Computed values

1. a-InGaZnO4 cooled at a rate of 3 × 10¹² K/s, O atom (neighbours Ga at 1.77 Å (which has 4 O), In at 2.01 Å (5 O)), defect-free quenched configuration #7, spectral broadening 1 eV, measured ZnO peak used as the energy calibration standard: r2SCAN with half a core hole (remark: such values missed their lab check; a learned potential made the glass) onset energy of the oxygen K-edge NEXAFS spectrum at the 0.25 Mb level 530.90 eV, centre of gravity of the oxygen K-edge X-ray absorption spectrum over 528–548 eV 538.47 eV, O K-edge NEXAFS peak position (1st of 2) 534.5 eV, O K-edge photoabsorption peak location (no. 2 of 2) 538.6 eV
2. amorphous In-Ga oxide (In:Ga = 1:5), O atom (neighbours Ga at 1.84 Å (which has 4 O), Ga at 1.89 Å (4 O), In at 2.20 Å (5 O); 2.44 Å from the defect) at an O vacancy (charge +2; the missing O was bonded to 3 Ga; nearest metals Ga at 2.1 Å, Ga at 2.6 Å, Ga at 2.7 Å, Ga at 3.1 Å and Ga at 3.4 Å), 1 eV broadening, energy scale calibrated to ZnO's measured peak: LAK with a full core hole on r2SCAN geometries (remark: such values missed their lab check; a learned potential made the glass; includes a lasting rearrangement of the glass) onset energy of the oxygen K-edge NEXAFS spectrum at the 0.25 Mb level 532.49 eV, centre of gravity of the oxygen K-edge X-ray absorption spectrum over 528–548 eV 538.40 eV, O K-edge NEXAFS peak position (1st of 3) 533.9 eV, O K-edge photoabsorption peak location (no. 2 of 3) 536.5 eV, photon energy at the 3rd of 3 O K-edge absorption maxima 546.9 eV
3. amorphous In-Ga-Zn oxide (In:Ga:Zn = 2:3:1), O atom (of a hydroxyl; neighbours Ga at 2.01 Å (which has 5 O), In at 2.18 Å (6 O), In at 2.38 Å (6 O); H at 0.972 Å; 0.97 Å from the defect) at interstitial H (charge +1; as a hydroxyl; nearest metals Ga at 2.5 Å, In at 2.6 Å, In at 2.8 Å, In at 2.8 Å and In at 3.1 Å), 1 eV broadening, energy scale calibrated to ZnO's measured peak: r2SCAN with half a core hole (remark: such values missed their lab check; a learned potential made the glass) onset energy of the oxygen K-edge NEXAFS spectrum at the 0.25 Mb level 534.14 eV, centre of gravity of the oxygen K-edge X-ray absorption spectrum over 528–548 eV 540.22 eV, O K-edge NEXAFS peak position (1st of 2) 537.0 eV, O K-edge photoabsorption peak location (no. 2 of 2) 541.6 eV
4. a-GaZnO (Ga:Zn = 1:1), O atom (neighbours Ga at 1.90 Å (which has 4 O), Zn at 2.01 Å (4 O), Zn at 2.06 Å (4 O), Zn at 2.12 Å (4 O)), defect-free quenched configuration #8, spectral broadening 1 eV, measured ZnO peak used as the energy calibration standard: r2SCAN with a full core hole (remark: such values missed their lab check; a learned potential made the glass) onset energy of the oxygen K-edge NEXAFS spectrum at the 0.25 Mb level 532.70 eV, centre of gravity of the oxygen K-edge X-ray absorption spectrum over 528–548 eV 538.47 eV, O K-edge NEXAFS peak position (1st of 2) 534.8 eV, O K-edge photoabsorption peak location (no. 2 of 2) 538.3 eV